DFT results

r²SCAN predicts that the (001) Y2ZrN3 surface (space group I4/mmm, tetragonal) has an adsorption energy of intact NH3 (r²SCAN) of -0.78 eV.